{"compound": "the reaction Co(PF3)* → Co* + PF3* on Co/Si-terminated CoSi(100) precovered with 15.4 Si per nm²", "system": "1.17 nm² cell", "method": "rev-vdW-DF2", "remark": "the barrier may be too high, as the path starts above the reactants' lowest state; the surface itself rearranges", "length of the breaking Co-P bond in the transition state [Å]": 2.90, "magnitude of the imaginary frequency at the transition state in the rigid-slab approximation [cm⁻¹]": 76, "transition-state net Bader charge of the adsorbate [e]": -0.61, "change in forward activation energy on including zero-point energy [eV]": -0.04}
{"compound": "dissociation of adsorbed Co(PF3)4 into adsorbed Co(PF3)3 and PF3 on the Si-terminated CoSi2(111) surface", "method": "rev-vdW-DF2", "remark": "the saddle is mainly another motion than the bond's breaking", "length of the breaking Co-P bond in the transition state [Å]": 2.19, "magnitude of the imaginary frequency at the transition state in the rigid-slab approximation [cm⁻¹]": 52, "transition-state net Bader charge of the adsorbate [e]": 0.01, "change in forward activation energy on including zero-point energy [eV]": -0.01}